Calculated properties

The (11-20) surface plane of Sr2P (R-3m) (6.7 Å film) was studied in r2SCAN, where its mean nearest-neighbour distance equals 2.901 angstrom, its film thickness (nucleus to nucleus) equals 4.359 angstrom and its minimum nearest-neighbour distance equals 2.859 angstrom. Within r2SCAN, the (100) surface of YRhBi2 (P4/nmm) (6.8 Å film) is found to have a mean nearest-neighbour distance of 2.910 angstrom, a film thickness (nucleus to nucleus) of 5.098 angstrom and a minimum nearest-neighbour distance of 2.640 angstrom. Within r2SCAN, the (100) surface of ScRu2Ga2 (P4/mbm) (3.5 Å film) is found to have a mean nearest-neighbour distance of 2.516 angstrom, a film thickness (nucleus to nucleus) of 2.624 angstrom and a minimum nearest-neighbour distance of 2.494 angstrom. The (110) surface of Rh3Co7 (Amm2) (5.8 Å film) was studied in PBEsol, where its mean nearest-neighbour distance equals 2.395 angstrom, its film thickness (nucleus to nucleus) equals 5.251 angstrom and its minimum nearest-neighbour distance equals 2.260 angstrom. Within r2SCAN, the (110) surface plane of Sc8C2N3 (C2/m) (5.5 Å film) is found to have a mean nearest-neighbour distance of 2.146 angstrom, a film thickness (nucleus to nucleus) of 4.341 angstrom and a minimum nearest-neighbour distance of 2.096 angstrom. Within r2SCAN, the (11-20) surface plane of La3N2S (P-3m1) (3.8 Å film) is found to have a mean nearest-neighbour distance of 2.351 angstrom, a film thickness (nucleus to nucleus) of 2.139 angstrom and a minimum nearest-neighbour distance of 2.222 angstrom. The (100) surface plane of SrAuCuSi2 (I-4m2) (4.2 Å film) was studied in r2SCAN, where its mean nearest-neighbour distance equals 2.513 angstrom, its film thickness (nucleus to nucleus) equals 2.460 angstrom and its minimum nearest-neighbour distance equals 2.360 angstrom. The (11-20) surface plane of InAl3P2Sb2 (R3m) (10.5 Å film) was studied in HSE06, where its mean nearest-neighbour distance equals 2.478 angstrom, its film thickness (nucleus to nucleus) equals 9.349 angstrom and its minimum nearest-neighbour distance equals 2.304 angstrom. Within PBEsol, the (100) surface plane of Ti4VBi2 (I4/mcm) (10.4 Å film) is found to have a mean nearest-neighbour distance of 2.602 angstrom, a film thickness (nucleus to nucleus) of 8.853 angstrom and a minimum nearest-neighbour distance of 2.418 angstrom. Within r2SCAN, the (100) surface plane of Ru2Rh3Pt4 (C2/m) (21.8 Å film) is found to have a mean nearest-neighbour distance of 2.642 angstrom, a film thickness (nucleus to nucleus) of 21.07 angstrom and a minimum nearest-neighbour distance of 2.586 angstrom. The (11-20) surface plane of Cs2AgAuTe2 (P-6m2) (7.1 Å film) was studied in r2SCAN, where its mean nearest-neighbour distance equals 3.004 angstrom, its film thickness (nucleus to nucleus) equals 5.197 angstrom and its minimum nearest-neighbour distance equals 2.619 angstrom. The (110) surface plane of Sc2MoMn (P4mm) (8.5 Å film) was studied in r2SCAN, where its mean nearest-neighbour distance equals 2.564 angstrom, its film thickness (nucleus to nucleus) equals 6.992 angstrom and its minimum nearest-neighbour distance equals 2.337 angstrom. The (100) surface of Ti6IrCo (I4/mmm) (4.3 Å film) was studied in r2SCAN, where its mean nearest-neighbour distance equals 2.508 angstrom, its film thickness (nucleus to nucleus) equals 2.179 angstrom and its minimum nearest-neighbour distance equals 2.434 angstrom. Within r2SCAN, the (11-20) surface of C40 TaSi2 (P6422) (7.9 Å film) is found to have a mean nearest-neighbour distance of 2.537 angstrom, a film thickness (nucleus to nucleus) of 7.026 angstrom and a minimum nearest-neighbour distance of 2.455 angstrom. The (110) surface plane of TaPt (P4/mmm) (13.8 Å film) was studied in r2SCAN, where its mean nearest-neighbour distance equals 2.777 angstrom, its film thickness (nucleus to nucleus) equals 11.94 angstrom and its minimum nearest-neighbour distance equals 2.745 angstrom. The (010) surface of Ga3BNAs3 (Cm) (5.5 Å film) was studied in r2SCAN, where its mean nearest-neighbour distance equals 2.008 angstrom, its film thickness (nucleus to nucleus) equals 4.592 angstrom and its minimum nearest-neighbour distance equals 1.389 angstrom.